DFT results

wurtzite zinc telluride (space group #186), neutral vacancy on the zinc sublattice, in the zinc-rich limit, using a cell of 36 atoms by PET-OMAD-S (machine-learned potential) → defect formation energy 2.1 eV
wurtzite aluminium nitride (space group #186), neutral vacancy on the aluminum sublattice, in the aluminum-rich limit, using a cell of 36 atoms by SevenNet-0+D3(BJ) (machine-learned potential) → defect formation energy 10.0 eV
rock-salt LiCl (space group Fm-3m), neutral H interstitial, 32-atom cell, Li-rich by PBE (remark: doubtful: it includes the strain energy of another functional's geometry) → defect formation energy 2.9 eV
VWMoSi6 (space group #42), neutral tungsten on the silicon site (next to 3 Mo, 5 Si, 1 V and 1 W), 27-atom supercell, referenced to the pure elements by PBE → defect formation energy 2.8 eV
ReSTe (space group #119), neutral vacancy on the sulfur sublattice, 24-atom supercell, referenced to the pure elements by PBEsol → defect formation energy 3.9 eV
PbGeC2 (space group #156), neutral carbon on the germanium site (site 2 of 2), 32-atom supercell, referenced to the pure elements by r2SCAN (remark: doubtful: it includes the strain energy of another functional's geometry) → defect formation energy 3.5 eV
Ba2TiSnO6 (space group Amm2), neutral O vacancy (next to 2 Sn), 30-atom cell, from the pure elements by PBEsol → defect formation energy 4.1 eV
BaSr2Ti3O9 (space group #164), neutral vacancy on the strontium sublattice, 30-atom supercell, referenced to the pure elements by PBEsol → defect formation energy 9.0 eV
CuGaSSe (space group Cc), neutral S-on-Se antisite, under +0.75% of biaxial strain in the (001) plane ({001} on the underlying tetragonal axes), 32-atom cell, from the pure elements by r2SCAN → defect formation energy -0.2 eV
CV2 (space group #164), neutral vacancy on the carbon sublattice, in the vanadium-rich limit, using a cell of 27 atoms by rev-vdW-DF2 (remark: doubtful: it includes the strain energy of another functional's geometry) → defect formation energy 1.0 eV
ordered Ti2Ga0.5Al0.5C (space group #187), neutral vacancy on the gallium sublattice, 32-atom supercell, referenced to the pure elements by SevenNet-l3i5 (machine-learned potential) → defect formation energy 2.3 eV
ordered W0.5Mo0.5SeTe (space group #156), neutral vacancy on the molybdenum sublattice, 24-atom supercell, referenced to the pure elements by rev-vdW-DF2 → defect formation energy 3.7 eV
Mg3Li2Au (space group #164), neutral lithium on the magnesium site (14-fold site), 36-atom supercell, referenced to the pure elements by PET-OMAD-S (machine-learned potential) → defect formation energy 0.1 eV
Cd5HgS6 (space group #6), neutral vacancy on the cadmium sublattice (site 3 of 5), 24-atom supercell, referenced to the pure elements by MS2 (remark: doubtful: it includes the strain energy of another functional's geometry) → defect formation energy 3.9 eV
ordered Sn0.5Ge0.5Si2N4 (space group #6), neutral tin on the silicon site (site 3 of 4), 28-atom supercell, referenced to the pure elements by PBE+D3 (remark: doubtful: it includes the strain energy of another functional's geometry) → defect formation energy 3.8 eV
ordered In0.5Ga0.5P (space group #156), neutral gallium on the indium site, 36-atom supercell, referenced to the pure elements by r2SCAN → defect formation energy -0.4 eV
ordered In0.5Ga0.5N (space group #115), neutral vacancy on the indium sublattice, 32-atom supercell, referenced to the pure elements by LDA (remark: doubtful: it includes the strain energy of another functional's geometry) → defect formation energy 6.4 eV
ordered HfSn0.5Si0.5O4 (space group #119), neutral tin on the hafnium site (8-fold site), 24-atom supercell, referenced to the pure elements by PET-OMat-S (machine-learned potential) → defect formation energy 6.7 eV
ordered WGe0.25Si1.75 (space group #38), neutral vacancy on the silicon sublattice (site 3 of 5), 24-atom supercell, referenced to the pure elements by PET-OMAD-S (machine-learned potential) → defect formation energy 2.1 eV
cadmium metaarsenate (space group #162), neutral vacancy on the arsenic sublattice, 27-atom supercell, referenced to the pure elements by PBE → defect formation energy 10.2 eV
InGaAlSb3 (space group #1), neutral vacancy on the indium sublattice (site 2 of 2), 24-atom supercell, referenced to the pure elements by PBE (remark: doubtful: it includes the strain energy of another functional's geometry) → defect formation energy 1.9 eV
omega-zirconium, neutral zirconium vacancy (14-fold site), 36-atom supercell, referenced to the pure elements by rev-vdW-DF2 (remark: doubtful: it includes the strain energy of another functional's geometry) → defect formation energy 3.2 eV
scheelite-type strontium tungsten oxide, neutral vacancy on the tungsten sublattice, 24-atom supercell, referenced to the pure elements by PBEsol (remark: doubtful: it includes the strain energy of another functional's geometry) → defect formation energy 17.4 eV
Ba2Ta2O7 (space group #74), neutral vacancy on the barium sublattice (4-fold site), 44-atom supercell, referenced to the pure elements by TPSS (remark: doubtful: it includes the strain energy of another functional's geometry) → defect formation energy 8.4 eV
HfZr2N3 (space group P2/m), neutral N interstitial, 24-atom cell, from the pure elements by LDA (remark: doubtful: it includes the strain energy of another functional's geometry) → defect formation energy 1.8 eV
Zn4SeTe3 (space group Amm2), neutral Te vacancy (site 2 of 2), 32-atom cell, from the pure elements by r2SCAN → defect formation energy 3.3 eV
ordered Ta0.5Nb0.5WSe4 (space group #25), neutral niobium on the tungsten site (site 1 of 2), 24-atom supercell, referenced to the pure elements by PBE+D3(BJ) → defect formation energy -0.9 eV
ordered MgSn0.5Si0.5N2 (space group #82), neutral magnesium on the silicon site, 40-atom supercell, referenced to the pure elements by PBE (remark: doubtful: it includes the strain energy of another functional's geometry) → defect formation energy 5.7 eV
potassium chloropalladite (space group #123), neutral vacancy on the chlorine sublattice, 28-atom supercell, referenced to the pure elements by r2SCAN → defect formation energy 2.6 eV
ordered Hf0.8Zr0.2N (space group #87), neutral vacancy on the nitrogen sublattice (next to 4 Hf and 2 Zr), 30-atom supercell, referenced to the pure elements by r2SCAN → defect formation energy 3.5 eV
AgAl (space group #166), neutral silver on the aluminum site, in the silver-rich limit, using a cell of 32 atoms by PBE (remark: doubtful: it includes the strain energy of another functional's geometry) → defect formation energy -0.1 eV
Hf4Al2CN (space group #164), neutral vacancy on the nitrogen sublattice, 32-atom supercell, referenced to the pure elements by rev-vdW-DF2 (remark: doubtful: it includes the strain energy of another functional's geometry) → defect formation energy 5.1 eV